DFT results

## Ti8Ni3Ru (P4/mmm, tetragonal)
r²SCAN results
⟨q_Bader⟩(Ti): 0.79 e
⟨q_Bader⟩(Ni): -1.43 e
⟨q_Bader⟩(Ru): -1.66 e

## PbCr5S8 (C2/m)
r²SCAN results
lead 6s occupation number per atom: 1.9
occupied Pb 6s band center relative to the Fermi level: -8.51 eV
lead 6p occupation number per atom: 1.7
chromium 3d occupation number per atom: 4.7
occupied Cr 3d band center relative to the Fermi level: -3.44 eV
sulfur 3p occupation number per atom: 4.7

## Ba2MnIrO6 (Fm-3m, cubic)
r²SCAN+U results
electron DOS effective mass: 5.3 mₑ
effective density of states for electrons at T = 300 K: 3.1e+20 cm⁻³
E(next same-spin CB) − E(lowest CB): 0.20 eV
separation between E_c↑ and E_c↓: 2.51 eV
hole effective mass m_p*: 0.56 mₑ
valence-band density-of-states effective mass: 4.2 mₑ

## Sr2Au4ZnSn3 (P-4m2, tetragonal)
r²SCAN results
real permittivity ε′ at 633 nm: -3.3
ε″(633 nm): 20

## In2Nb3Cl9 (C2/m, monoclinic)
r²SCAN results
occupied Cl 3p band center relative to the valence band maximum: -4.49 eV

## Ta2Fe3Ge (P63/mmc)
r²SCAN results
Fe spin moment magnitude (with SOC): 2.28 Bohr magnetons

## Ca2NiAl4Si2 (I4/mmm, tetragonal)
r²SCAN results
⟨q_Bader⟩(Ca): 1.31 e
⟨q_Bader⟩(Ni): -4.05 e
⟨q_Bader⟩(Al): 1.62 e
⟨q_Bader⟩(Si): -2.52 e

## La3PI3 (I4132, cubic)
r²SCAN+rVV10 results
interband contribution to ε_2 at 3 eV: 3.1
interband contribution to ε_2 at 5 eV: 5.3